Computed values

aluminum nitride, Zn_Al–Mg_Al, charge +1, spin 3/2, about C1 symmetry, nucleus: N with 3 Al at 1.91 Å and 1 Mg at 2.25 Å, with the most spin
functional: DD-PBE0 on HSE06 geometries
remark: the ground state is unsure
a_iso(¹⁴N): 5.18 MHz
nitrogen-14 anisotropic hyperfine parameter (A∥ − a)/2: 10.2 MHz
quadrupolar coupling constant CQ for nitrogen-14: 5.15 MHz
Voronoi atomic spin population ρ: 0.655 electrons

h-boron nitride, V_B–Si_B, at the measured lattice, charge -1, spin 1/2, about C1 symmetry, nucleus: N with 3 B at 1.43 to 1.47 Å, 2.43 Å from the atom with the most spin
functional: HSE
a_iso(¹⁴N): 10.7 MHz
nitrogen-14 anisotropic hyperfine parameter (A∥ − a)/2: 1.77 MHz
quadrupolar coupling constant CQ for nitrogen-14: 0.12 MHz
EFG asymmetry parameter η: 0.88
Voronoi atomic spin population ρ: 0.028 electrons
l = 0 projected spin population in the atom's PAW sphere: 0.004 electrons

gallium nitride, Fe_Ga–As_N, charge +2, spin 5/2, about Cs symmetry, nucleus: N with 1 Fe at 1.91 Å and 3 Ga at 1.95 to 1.99 Å, 1.91 Å from the atom with the most spin, mean of 2 alike
functional: DD-PBE0 on HSE06 geometries
remark: a state with opposed spins is lower; not HSE06's ground state
a_iso(¹⁴N): 3.29 MHz
nitrogen-14 anisotropic hyperfine parameter (A∥ − a)/2: 0.58 MHz
quadrupolar coupling constant CQ for nitrogen-14: 0.63 MHz
Voronoi atomic spin population ρ: 0.177 electrons